| formula | symmetry | case | functional | remark | formation energy [eV per atom] | experimental value |
|---|---|---|---|---|---|---|
| BiSb3TeS5 | No. 6 | - | MACE-MPA-0 (machine-learned potential) | - | -0.23 | - |
| AgPSe | No. 62 | - | GGA-PBEsol | - | -0.03 | - |
| In2Ga6Se7S | No. 8 | - | r2SCAN+D3(BJ) | - | -0.68 | - |
| ZrCuGa | No. 216 | - | MS-B86bl | doubtful: it includes the strain energy of another functional's geometry | -0.44 | - |
| TaVGe | No. 62 | - | mBEEF | doubtful: it includes the strain energy of another functional's geometry | -0.46 | - |
| AgCu2 | No. 164 | - | PET-MAD-S 1.6 (machine-learned potential) | - | 0.12 | - |
| CsPdBr3 | C2/m | - | r²SCAN | - | -1.20 | - |
| BaPbZr2O6 | No. 146 | - | r2SCAN+rVV10 | doubtful: it includes the strain energy of another functional's geometry | -3.18 | - |
| Hf3Pt2Se10 | No. 12 | - | PET-MAD-S 1.6+D3(BJ) (machine-learned potential) | - | -1.09 | - |
| vanadium(III) chloride | No. 162 | - | rVV10 | - | -1.46 | VCl3 (R-3): formation enthalpy -580.7 kJ/mol (298 K) |
| CuAsSe2 | No. 62 | 2D slab, 1 layer thick | r2SCAN+D3(BJ) | - | -0.02 | - |
| Ni2Co3Ru5 | Amm2 | - | r²SCAN | doubtful: it includes the strain energy of another functional's geometry | 0.20 | - |